Calculated properties

When an O atom (in a molecule with no bond to the surface; bonded to H and P; donating an H bond to O; one of 2 alike) of intact adsorbed BuPO3H2 on trimethylsilylated α-cristobalite SiO₂(101) (2.4 OSiMe3/nm², 2.4 OH/nm²) (coverage 0.61 per nm²) is calculated with PBEsol ΔSCF on r²SCAN+rVV10 geometries (remark: not checked against measurements; one of several forms of this termination), the core-level O 1s binding-energy shift (relative to O bonded to H and P in gaseous BuPO3H2) is -1.73 eV.
When an O atom (of a hydroxyl; neighbours Ga at 1.95 Å (which has 5 O), Ga at 1.99 Å (5 O); H at 0.974 Å; 0.97 Å from the defect) at interstitial H (charge +1; as a hydroxyl; nearest metals Ga at 2.5 Å, Ga at 2.5 Å, Ga at 3.3 Å, Zn at 3.4 Å and Ga at 3.5 Å) in amorphous In-Ga-Zn-O (In:Ga:Zn = 1:3:2) is calculated with r²SCAN ΔSCF (remark: a learned potential made the glass; without the cell's charged background, about 0.2 eV higher per unit of positive charge), the core-level O 1s binding-energy shift (relative to its element's mean in the defect-free film) is 2.11 eV.
When an O atom (neighbours Ga at 1.83 Å (which has 4 O), Zn at 1.88 Å (3 O), Zn at 1.95 Å (4 O)) in amorphous Ga-Zn oxide (Ga:Zn = 1:1) (defect-free, quenched sample 3) is calculated with HSE06 ΔSCF on r²SCAN geometries (remark: not checked against measurements; a learned potential made the glass), the core-level O 1s binding-energy shift (relative to its element's mean in the defect-free film) is -0.10 eV.
When Al on Zr's site next to La on Zr's site in HfZrO4 (space group Pc) (polar orthorhombic phase, Hf and Zr in alternate (001) planes, charge -2, atom: O with 1 Al at 1.85 Å, 1 Hf at 2.03 Å and 1 La at 2.30 Å, 1.8 Å from the defect) is calculated with HSE06 ΔSCF on r²SCAN geometries (remark: such values missed their lab check), the core-level O 1s binding-energy shift (relative to the same site in the perfect crystal) is -0.58 eV and the core-level O 1s binding-energy shift (relative to the mean over O's sites in the perfect crystal) is -0.82 eV.
When an O atom (bonded to 3 Al at 1.76 to 1.84 Å; 2.4 Å from the defect's centre; 1.0 Å into the amorphous Al2O3 from the interface) at an O vacancy (charge 0; 1.9 Å into the amorphous Al2O3 from the interface) in a stack of amorphous Al₂O₃ layer on beta-Ga₂O₃(2̄01) is calculated with PBEsol ΔSCF on HSE06 geometries (remark: atoms' shifts narrowly missed their lab check; one small model of the interface; the glass has partly ordered), the core-level O 1s binding-energy shift (relative to the same atom without the defect) is -0.06 eV, the initial-state part of the O 1s shift (relative to the same atom without the defect) is 0.28 eV and the final-state (screening) part of the O 1s shift (relative to the same atom without the defect) is -0.34 eV.
When a surface O atom (bonded to 2 H and 2 La; donating 2 H bonds to O; 0.3 Å above the adsorbate-free surface's top heavy atom) beside reacted HBr (split into Br (on La) and H (on O)) on hydroxyl-terminated hexagonal La₂O₃(0001) with a surface OH density of 10.0 nm⁻² (coverage 0.83 per nm²) is calculated with r²SCAN ΔSCF on r²SCAN+rVV10 geometries (remark: its lab check passed, but had no case like this; one of several forms of this termination; the surface is metastable, as it has a lower form; the substrate's O line converged slowly; other products may be lower; a little less sure, as it converged slowly), the core-level O 1s binding-energy shift (relative to the substrate's own line) is 4.11 eV and the final-state (screening) part of the O 1s shift (relative to the substrate's own line) is 1.98 eV.
When an O atom (neighbours Ga at 1.90 Å (which has 4 O), Ga at 1.91 Å (4 O), Zn at 1.97 Å (4 O), Zn at 2.14 Å (5 O)) in a-Ga-Zn-O (cation ratio Ga:Zn = 2:1) (defect-free, quenched sample 6) is calculated with r²SCAN ΔSCF (remark: not checked against measurements; a learned potential made the glass), the core-level O 1s binding-energy shift (relative to its element's mean in the defect-free film) is 0.74 eV.
When an O atom (neighbours Zn at 2.00 Å (which has 4 O), In at 2.10 Å (6 O), In at 2.12 Å (5 O); 3.22 Å from the defect) at an O vacancy holding one H (charge +1; as H on metal; the missing O was bonded to 3 In and 1 Zn; nearest metals In at 2.1 Å, In at 2.2 Å, In at 2.6 Å, Zn at 3.3 Å and In at 3.4 Å) in amorphous In-Zn oxide (In:Zn = 5:1) is calculated with HSE06 ΔSCF on r²SCAN geometries (remark: not checked against measurements; a learned potential made the glass; without the cell's charged background, about 0.2 eV higher per unit of positive charge), the core-level O 1s binding-energy shift (relative to its element's mean in the defect-free film) is 0.00 eV.
When an O atom (bonded to 1 Si at 1.62 Å, 1 Hf at 2.14 Å and 1 Zr at 2.22 Å; 2.6 Å from the defect's centre; at the interface) at an O vacancy with added N (charge -1; 0.3 Å into the orthorhombic Hf0.5Zr0.5O2 from the interface) in a stack of orthorhombic Hf0.5Zr0.5O2(100) on amorphous SiO2 is calculated with r²SCAN ΔSCF on HSE06 geometries (remark: atoms' shifts narrowly missed their lab check; one small model of the interface; the alloy is an ordered stand-in), the core-level O 1s binding-energy shift (relative to the mean line inside the orthorhombic Hf0.5Zr0.5O2 without the defect) is 0.16 eV.
We ran PBEsol ΔSCF on HSE06 geometries on an O atom (bonded to 1 C at 1.49 Å and 2 Al at 1.75 to 2.17 Å; 2.1 Å from the defect's centre; 0.6 Å into the amorphous Al2O3 from the interface at the C face (000-1) of 4H-SiC) at an O vacancy (charge +2; 1.8 Å into the amorphous Al2O3 from the interface at the C face (000-1) of 4H-SiC) in a stack of Al2O3 on 4H-SiC(0001) (remark: atoms' shifts narrowly missed their lab check; one small model of the interface; includes a wider rearrangement of the stack; atoms move off their sites) and found that its core-level O 1s binding-energy shift (relative to the mean line inside the amorphous Al2O3 without the defect) is 0.89 eV, its initial-state part of the O 1s shift (relative to the mean line inside the amorphous Al2O3 without the defect) is 1.77 eV and its final-state (screening) part of the O 1s shift (relative to the mean line inside the amorphous Al2O3 without the defect) is -0.88 eV.
We ran HSE06 ΔSCF on an O atom (bonded to 2 Si at 1.59 to 1.74 Å with an angle of 128°; 2.2 Å from the defect's centre; 4.0 Å into the amorphous SiO2 from the interface) at interstitial H (charge -1; 3.5 Å into the amorphous SiO2 from the interface) in a stack of model of the nitrided SiO₂–4H-SiC(112̄0) interface (remark: atoms' shifts narrowly missed their lab check; one small model of the interface) and found that its core-level O 1s binding-energy shift (relative to the mean line inside the amorphous SiO2 without the defect) is -2.34 eV.
We ran LAK ΔSCF on r²SCAN geometries on an O atom (neighbours In at 2.14 Å (which has 6 O), In at 2.16 Å (5 O), In at 2.17 Å (6 O), In at 2.27 Å (5 O); 2.53 Å from the defect) at an O vacancy holding two H (charge 0; as two H on metals; the missing O was bonded to 1 In and 2 Ga; nearest metals Ga at 2.0 Å, Ga at 2.1 Å, In at 2.4 Å, In at 2.9 Å and Ga at 3.6 Å) in a-In-Ga-O (cation ratio In:Ga = 2:1) (remark: not checked against measurements; a learned potential made the glass) and found that its core-level O 1s binding-energy shift (relative to its element's mean in the defect-free film) is -0.03 eV.
When an O atom (bonded to 1 Si at 1.66 Å and 2 Al at 1.79 to 1.93 Å; 3.3 Å from the defect's centre; 0.2 Å into the amorphous Al2O3 from the interface) at an O vacancy with added 2 H (charge 0; 0.8 Å into the amorphous Al2O3 from the interface) in a stack of amorphous Al2O3 on amorphous SiO2 is calculated with PBEsol ΔSCF on HSE06 geometries (remark: atoms' shifts narrowly missed their lab check; one small model of the interface), the core-level O 1s binding-energy shift (relative to the mean line inside the amorphous Al2O3 without the defect) is 0.24 eV, the initial-state part of the O 1s shift (relative to the mean line inside the amorphous Al2O3 without the defect) is 0.06 eV and the final-state (screening) part of the O 1s shift (relative to the mean line inside the amorphous Al2O3 without the defect) is 0.18 eV.
When an O atom (bonded to 1 H at 0.97 Å and 2 Si at 1.71 to 1.76 Å; bonded to the added H; 2.4 Å into the amorphous SiO2 from the interface) at interstitial H (charge +1; 3.3 Å into the amorphous SiO2 from the interface) in a stack of amorphous SiO₂ with a monoclinic HfO₂(001) overlayer is calculated with r²SCAN ΔSCF on HSE06 geometries (remark: atoms' shifts narrowly missed their lab check; one small model of the interface), the core-level O 1s binding-energy shift (relative to the same atom without the defect) is 4.01 eV.
When an O atom (neighbours Ga at 1.96 Å (which has 5 O), Zn at 1.98 Å (4 O), Zn at 2.13 Å (5 O), In at 2.14 Å (6 O); 2.62 Å from the defect) at interstitial H (charge -1; as H on metal; nearest metals Ga at 1.6 Å, In at 2.6 Å, Ga at 2.7 Å, Zn at 2.7 Å and Ga at 2.8 Å) in amorphous In-Ga-Zn-O (In:Ga:Zn = 2:1:1) is calculated with HSE06 ΔSCF on r²SCAN geometries (remark: not checked against measurements; a learned potential made the glass; usually not the lowest form at this charge; without the cell's charged background, about 0.2 eV higher per unit of positive charge), the core-level O 1s binding-energy shift (relative to its element's mean in the defect-free film) is -0.51 eV.
We ran r²SCAN ΔSCF on an O atom (of a hydroxyl; neighbours Zn at 1.99 Å (which has 4 O), Zn at 2.00 Å (5 O), Zn at 2.07 Å (5 O); H at 1.008 Å; 1.01 Å from the defect) at interstitial H (charge +1; as a hydroxyl; nearest metals Zn at 2.4 Å, Zn at 2.5 Å, Zn at 2.5 Å, Zn at 2.6 Å and Zn at 2.8 Å) in a-Ga-Zn-O (cation ratio Ga:Zn = 1:5) (remark: a learned potential made the glass; includes a lasting rearrangement of the glass; without the cell's charged background, about 0.2 eV higher per unit of positive charge) and found that its core-level O 1s binding-energy shift (relative to its element's mean in the defect-free film) is 0.54 eV.